neon–cadmium neutral-atom pair in isolation, lowest-energy state found, classical scattering from the repulsive branch, as a function of c.m. collision energy / scalar-relativistic ωB97M-V (remark: not checked against measurements) / elastic momentum-transfer cross section Qm at 100 eV: 3.44 Å² / elastic momentum-transfer cross section Qm at 300 eV: 1.99 Å² / elastic momentum-transfer cross section Qm at 1000 eV: 0.979 Å² / elastic momentum-transfer cross section Qm at 3000 eV: 0.459 Å²
amorphous InGaZnO4, O atom (bonded to 2 Ga and 1 Zn; 3.87 Å from the defect) at interstitial H (charge +1; as a hydroxyl; nearest metals Zn at 2.4 Å, In at 2.7 Å, In at 2.9 Å, Zn at 2.9 Å and In at 2.9 Å) / r2SCAN (remark: not checked against measurements; a learned potential made the glass; includes a lasting rearrangement of the glass; without the cell's charged background, about 0.2 eV higher per unit of positive charge; with the core hole its sign may differ) / initial-state O 1s core-level shift (CLS) from the mean O binding energy in the defect-free film: 0.68 eV / O 1s binding energy shift in the initial-state approximation, relative to the same atom without the defect: -0.01 eV
Y-O bond breaking by HCl(aq) in Y₂O₃ modeled as an YCl₂(H₂O)-OY(OH)₂(H₂O) cluster, route starting with metal binding of the new group, in 1 M pre-associated etchant with 3 extra explicit solvent waters / ωB97M-V/C-PCM//B3LYP-D4 (remark: this method missed its lab check; the metal has fewer neighbors than in many solids, so may react far more easily than its film; the metal may hold too few waters; ωB97M-V's barriers on metals are below measured ones; forms with a further bridge, which can be much lower, were left out) / Gibbs energy of activation at 25 °C taken as the largest increase from the reactants or any preceding minimum: 110.0 kJ/mol / log10 of the reaction rate per bond in 1/s from the Eyring equation at 25 °C with the preassociated etchant complex at 1 M: -6.5
gas-phase reaction TeI → Te + I / a collision-limit estimate on PBE0-D3(BJ) (remark: not checked against measurements; spin-orbit coupling is treated only roughly) / log10 of an upper bound on the high-pressure rate constant in s⁻¹ at 200 °C: -6.4 / log10 of an upper bound on the high-pressure rate constant in s⁻¹ at 300 °C: -2.8 / log10 of an upper bound on the high-pressure rate constant in s⁻¹ at 400 °C: -0.3
gaseous TeH(vinyl)⁺, doublet, cation of: hydrido(vinyl)tellurium / ωB97X-D3(BJ) / q_Hirshfeld(Te): 0.67 e / Hirshfeld (stockholder) charge of the terminal H directly attached to the central Te: 0.08 e / Hirshfeld charge on the vinyl group: 0.25 e / net Hirshfeld spin population at the Te site: 0.75 / Hirshfeld spin population ρ_spin of the single-atom H substituent on the central Te: 0.01 / Hirshfeld spin density on the vinyl ligand: 0.24
Pca2_1 ZrO₂:Sc with 6.25% Sc on the cation sublattice and 1.56% compensating plus 3.12% uncompensated V_O on the O sublattice, unstressed, one Zr₃₀Sc₂O₆₁ special quasi-random structure, single-domain, long axis labelled 1, positive 3 along the polarization relative to the fluorite parent phase / LDA (remark: not checked against measurements) / second-order elastic constant C11: 372 GPa / second-order elastic constant C22: 366 GPa / second-order elastic constant C33: 346 GPa / second-order elastic constant C23: 128 GPa / second-order elastic constant C13: 129 GPa / second-order elastic constant C12: 160 GPa
AlSb (F-43m), S on Sb's site / DD-RSH-CAM (remark: a charge may not be stable; this method missed its lab check) / minimum stable charge q_min: -1 e
elementary step SiH₂Cl* → SiH₂* + Cl* on the Si-terminated (210) surface of HfSi (cell with b < c < a) / rev-vdW-DF2 / r(Si···Cl) of the scissile bond in the transition structure: 2.64 angstrom / TS imaginary mode frequency with a frozen slab (absolute value): 108 cm⁻¹ / net Bader charge of the adsorbate at the transition state: -0.82 e / ZPE(TS) − ZPE(reactant state): -0.02 eV
bare ruthenium(0001), reaction MoCl5 → MoCl4* + Cl* at a full inhibitor layer of 3-hexyne (bound by hexyne → C6H9* + ½ H2; 3.2 per nm²), less one molecule per cell,, surface cell area 1.57 nm² / optB88-vdW//r2SCAN+rVV10 (remark: not checked against measurements; an unconfirmed saddle) / transition-state energy referenced to the reactants at infinite separation: -1.63 eV / ETS − EIS, with the adsorbed state as initial state (IS): 0.57 eV / shift of the transition-state energy by the inhibitor, inhibited less uninhibited surface, each at its best site: 3.32 eV
GaMe3 adsorbed on hydroxylated wurtzite ZnO(0001), with 5.6 bridging OH per nm², coverage 0.92 per nm², intact / r2SCAN+rVV10 (remark: the slab has an unscreened polarization field; at best metastable, as a reacted form is lower in r2SCAN+rVV10; a bond of the surface opens) / adsorption-induced deformation energy of the surface: 0.80 eV / deformation energy of the adsorbate: 0.57 eV / interaction energy of adsorbate and substrate frozen in their adsorbed geometries: -3.09 eV / E_ads,nl (nonlocal dispersion part of the adsorption energy): -0.40 eV
IrCl* dissociation to Ir* and Cl* on Ir(111) at a preadsorbed I coverage of 5.8 nm⁻², supercell area of 1.03 nm² / rev-vdW-DF2 (remark: this method puts whole depositions too far uphill) / reaction energy with each species adsorbed separately: -0.30 eV
β-trisilicon tetranitride, substitutional Pd impurity at the Si site (Pd(Si)) / r2SCAN with HSE06 band edges (remark: less sure for a partly filled d or f shell; a charge may not be stable; the carriers may be the host's own; the host's gap may be too narrow) / ε(+2/+1) − Ev: 0.08 eV / Ec − ε(+2/+1): 5.69 eV
gas-phase reaction Zr(nBu)Cl3 → ZrHCl3 + C4H8, C4H8: 1-butene / CCSD(T)//PBE0-D3(BJ) (remark: not checked against measurements) / reaction enthalpy change, ΔH_rxn (298 K): 134.6 kJ/mol
amorphous HfO2 with 6.7 OH per nm², HfCl4 adsorbed on a full inhibitor layer of CF3COOH (bound by CF3COOH + OH* → C2O2F3* + H2O; 4.2 per nm²), less one molecule per cell,, 1.19 nm² cell / transition-state theory on ωB97M-V//r2SCAN+rVV10 (remark: not checked against measurements; one patch of a glass that a learned potential made; with estimated vibrations) / Arrhenius activation energy of molecular desorption at 250 °C: 0.87 eV / decadic logarithm of the molecular desorption rate constant in s⁻¹ at 150 °C: 7.9 / decadic logarithm of the molecular desorption rate constant in s⁻¹ at 250 °C: 9.8 / decadic logarithm of the molecular desorption rate constant in s⁻¹ at 350 °C: 11.2
α-quartz silicon(IV) oxide (P3₂21), substitutional Re impurity at the Si site (Re(Si)), total magnetic moment 4 μB for q = -1 and 3 μB for q = -2, metastable configuration at q = -2 / DD-r2SCAN (remark: the spin is unsure) / ε(-1/-2) − Ev: 9.39 eV / Ec − ε(-1/-2): 1.20 eV
wurtzite GaN with Be on 16.7% of the cation sites and Sn on 16.7% of the cation sites, stress-free, one quasi-random Ga32Be8Sn8N48 cell, single domain / r2SCAN+rVV10 (remark: this method missed its lab check) / piezoelectric strain coefficient d33: 3.3 pm/V / piezoelectric strain coefficient d31: -1.6 pm/V / piezoelectric strain coefficient d15: -3.1 pm/V / effective piezoelectric coefficient d33,f of a clamped film along c: 2.46 pm/V
gaseous Ge(GeH3)Cl3, name: trichloro(germyl)germane / binary-encounter-Bethe (BEB) theory on Hartree-Fock orbitals with an ωB97M-V threshold (remark: not checked against measurements) / total ionisation cross section σ_ion for 100 eV electrons: 15.3 Å² / total ionisation cross section σ_ion for 200 eV electrons: 11.6 Å² / total ionisation cross section σ_ion for 500 eV electrons: 6.57 Å² / total ionisation cross section σ_ion for 1000 eV electrons: 3.92 Å²
Σ87 (11 -7 2)[11-2] symmetric tilt grain boundary in bcc Ta / r2SCAN (remark: this method missed its lab check; may depend on the cell's size) / specific grain boundary energy: 1.517 J/m^2 / excess volume per unit interface area: 0.16 angstrom
Si-terminated CrB-type CaSi(110) with a flat, clean surface, cut with its top layer 0.57 Å above the next (Si) layer, primitive surface cell / LAK + Boltzmann transport (remark: the same calculation in r2SCAN missed its lab check on pure metals) / 1 - p (0 for a specular surface): 0.466 / thickness-normalized surface resistivity contribution, Δρ·t per surface, thick film, current-direction average: 36.17 μΩ cm nm / excess resistivity × film thickness per surface, thick-film limit, for current flow along [001]: 4.54 μΩ cm nm / excess resistivity × film thickness per surface, thick-film limit, for current flow along [11̄0]: 67.78 μΩ cm nm / diffuse scattering fraction 1 - p before relaxation (0 for specular scattering): 0.486 / surface-scattering contribution to the resistivity–thickness product per surface, thick-film limit, for fully diffuse scattering (p = 0): 77.69 μΩ cm nm
ring-opening step cyclo[C(C)CCHCHCH]* -> CCHCHCHCC* on the Rh(211) surface / optB88-vdW//rev-vdW-DF2 (remark: the same calculation in rev-vdW-DF2 missed its lab check) / Ea from the adsorbed reactant: 0.74 eV
Cu (copper) (Fm3̄m), under (110)[11̄0] shear, all other stress components relaxed / PBEsol (remark: not checked against measurements) / engineering shear strain at peak shear stress: 14 %
amorphous In-Zn oxide (In:Zn = 1:1), O atom (bonded to 1 In and 3 Zn; 1.80 Å from the defect) at interstitial H (charge -1; as a hydroxyl; nearest metals Zn at 2.2 Å, Zn at 2.4 Å, In at 2.6 Å, In at 2.6 Å and In at 2.7 Å) / LAK on r2SCAN geometries (remark: such values missed their lab check; a learned potential made the glass; metals trap two of the electrons, and in HSE06 such forms are almost never as stable as charge +1; includes a lasting rearrangement of the glass) / electric quadrupole coupling constant C_Q of the O-17 nucleus: 3.40 MHz
amorphous Al2O3 with 7.2 OH per nm², reaction [C5H7O2]* + Mo(NtBu)2(NMe2)2 → NMe2* + [C5H7O2]Mo(NtBu)2(NMe2)* (Mo(NtBu)2(NMe2)2 = bis(tert-butylimido)bis(dimethylamido)molybdenum) at a full inhibitor layer of acetylacetone (enol) (bound by Hacac + OH* → C5H7O2* + H2O; 3.6 per nm²), less one molecule per cell,, 1.11 nm² cell, gas at 10 Pa / transition-state theory on rev-vdW-DF2//r2SCAN+rVV10 (remark: not checked against measurements; a lower path may exist; crowded by its periodic images; one patch of a glass that a learned potential made; the slab has a lower form; with estimated vibrations) / log10 of the surface reaction rate constant relative to the adsorbed state, k in s⁻¹, T = 250 °C: -18.4
hydrogen loss from adsorbed CH₃CH₂CH₂CH (CH₃CH₂CH₂CH* → CH₃CH₂CH₂C* + H*) on the Ni/Si-terminated NiSi(010) slab with bulk axes b < a < c / optB88-vdW//rev-vdW-DF2 (remark: the same calculation in rev-vdW-DF2 missed its lab check) / Ea from the adsorbed reactant: 0.92 eV